## α-cristobalite SiO2(101) with 4.9 single silanols per nm², reaction O-ZrCl3* + H2O + H2O → O-ZrCl2(OH)* + HCl + H2O (co-reactant's ligand exchange; following O-H* + ZrCl4 → O-ZrCl3* + HCl; the grafted Zr is bonded to one O and one OH of the surface), 1.63 nm² cell
RPBE//r2SCAN+rVV10 results
remark: not checked against measurements
coadsorption energy of the two molecules prior to reaction (negative when bound): -0.85 eV
overall reaction energy, from separated reactants to separated products: 0.25 eV
ΔE_rxn from the separated reactants to the adsorbed products, prior to desorption: -0.17 eV
E(both gaseous products desorbed) − E(both adsorbed): 0.41 eV